First-principles data

Crystal	System	Method	Remark	Transition level above valence band of amorphous InGaZnO4 (+6/+5) [eV]	Transition level above valence band of amorphous InGaZnO4 (+3/+2) [eV]
O vacancy next to 2 substitutional N on 2 neighboring O sites, near the interface of amorphous SiO$_{2}$ on amorphous InGaZnO$_{4}$	0.8 Å into the amorphous InGaZnO4 from interface 1	r2SCAN	one site in one model; a metastable level in HSE06; involves a charge at which two N have bonded as N2 or its anion; includes a wider rearrangement of the stack; an unsure charge correction; the same calculation in HSE06 missed its lab check	1.01	1.19